DFT-r2SCAN gives Ti3Rh2Au (P4/mmm) an electric field gradient V_zz at Au of -4.86 ×10²¹ V/m², a quadrupole asymmetry parameter for gold of 0.00, an Au quadrupolar coupling constant C_Q (absolute value) of 64.2 MHz and a highest nuclear quadrupole resonance frequency of gold of 32.1 MHz.

DFT-r2SCAN predicts that WFe₂Pt (I4̄m2) has an electric field gradient V_zz at W of -0.08 ×10²¹ V/m², an electric field gradient V_zz at Pt of -7.70 ×10²¹ V/m² and a quadrupole asymmetry parameter for platinum of 0.00.

r2SCAN+rVV10 with HSE06 band edges gives the Se self-interstitial in ordered SrSe₀.₂₅S₀.₇₅ (C2/m) an unpaired-spin count for q = -2 of 0.00.

DFT-r2SCAN gives SrCaB5O9Cl·H2O (P1) (at 300 K) a percentage contribution of tunneling to thermal conductivity of 23.

r2SCAN+rVV10 predicts that CsHgRhCl6 (P312) has an electric field gradient V_zz at Hg of 8.69 ×10²¹ V/m² and a quadrupole asymmetry parameter for mercury of 0.00.

r2SCAN+SOC predicts that NaCa₃RuO₆ (R3̄c) has a magnetocrystalline anisotropy K of 0.15 MJ/m³.

DFT-r2SCAN gives Pt₂RhIn (I4/mmm) an electric field gradient V_zz at Pt of 7.88 ×10²¹ V/m², a quadrupole asymmetry parameter for platinum of 0.00, an electric field gradient V_zz at Rh of -1.15 ×10²¹ V/m² and an electric field gradient V_zz at In of 0.01 ×10²¹ V/m².

r2SCAN with HSE06 band edges predicts that O-site N in β-Ba₂TiO₄ (4e position (0.28, 0.01, 0.57), grown under conditions most conducive to this defect) (remark: further charges may be stable) has a formation energy in the +1 charge state with the Fermi level at the valence band maximum of -0.36 eV.

DFT-r2SCAN gives Zr in Pt at 850 K a GB segregation free energy of -0.230 eV.

DFT-HSE06 gives Al-site Cu in non-crystalline AlHfO (atomic ratio Al:Hf:O = 25:12.5:62.5) (avg. over sites) (remark: this method failed its lab check; a learned potential made the glass; only 1 of 6 sites gave a value) an effective electron–electron correlation energy U (charge state 0) of 0.43 eV.

DFT-r2SCAN predicts that LaYAgSn (F4̄3m) has a Curie transition temperature of 205 K, a T_ord (mean field) of 224 K, a Weiss temperature of 224 K and a width of the magnon spectrum of 159 meV.

DFT-r2SCAN predicts that Y₃IrSi₂ (Pnma) has an electric field gradient V_zz at Ir of 40.0 ×10²¹ V/m², a quadrupole asymmetry parameter for iridium of 0.10, an Ir quadrupolar coupling constant C_Q (absolute value) of 790 MHz and a highest nuclear quadrupole resonance frequency of iridium of 395 MHz.

DFT-r2SCAN gives SrLa2Pt2 (P4/mbm) an electric field gradient V_zz at Pt of -8.64 ×10²¹ V/m² and a quadrupole asymmetry parameter for platinum of 0.89.

DFT-HSE06 predicts that As on the Zn site in alpha-BaZn₂As₂ (Pnma) (Wyckoff 4c, x = 0.05, y = 0.25, z = 0.62) has a (+1/0) thermodynamic transition level above the valence band edge of 0.28 eV, a (+1/0) thermodynamic transition level below the conduction band edge of 0.50 eV, a (0/−1) thermodynamic transition level above the valence band edge of 0.40 eV and a (0/−1) thermodynamic transition level below the conduction band edge of 0.38 eV.

DFT-r2SCAN gives Y₂IrPd (P4/mmm) an electric field gradient V_zz at Ir of 4.79 ×10²¹ V/m², a quadrupole asymmetry parameter for iridium of 0.00, an Ir quadrupolar coupling constant C_Q (absolute value) of 94.5 MHz and a highest nuclear quadrupole resonance frequency of iridium of 47.3 MHz.

DFT-r2SCAN gives RhPtSn₂ (Pmc2₁) an electric field gradient V_zz at Pt of -10.5 ×10²¹ V/m² and a quadrupole asymmetry parameter for platinum of 0.65.

r2SCAN with HSE06 band edges predicts that O-site C in ZnGaON (Pca2₁) has an unpaired-spin count for q = +4 of 0.00.

r2SCAN+SOC gives TiNb2O7 (Cm) (remark: The holes are so heavy that they may hop rather than move in bands, which the calculation assumes) a 900 K intrinsic carrier concentration of 3e+15 cm^-3.

r2SCAN with HSE06 band edges gives O-site N in ordered Hf₀.₅Zr₀.₅O₂ (P2₁) (2a site (0.43, 0.14, 0.37), most favorable growth conditions for the defect) (remark: further charges may be stable) an E_form (E_F at midgap) of 1.56 eV.

DFT-r2SCAN gives InP covered by Sc₀.₉Mg₀.₁O₁.₄₅ (remark: a learned potential made the glass; this method failed its lab check) a ρ (insulator) of 3.654 g cm⁻³ and an insulator's high-frequency relative permittivity ε_∞ of 4.114.

DFT-r2SCAN predicts that La₄Pd₉Al₂₄ (P1̄) has a mean Bader charge on palladium atoms of -3.47 e and a mean Bader charge on aluminum atoms of 1.18 e.

HSE06+SOC gives Sr₂MgSbAs (Cmc2₁) an intrinsic S at 600 K of -401 μV K⁻¹.

r2SCAN+rVV10 predicts that F-43m GaP(100) on P-4m2 InGaP2(001) [zincblende (100)], fit 3 has a work of separation (WoS) of 2.72 J m-2.

r2SCAN+SOC predicts that Sc₂Fe₂Ge₂C (C2/m) has a magnetocrystalline anisotropy K of 0.46 MJ/m³ and a MAE of 0.15 meV per magnetic atom.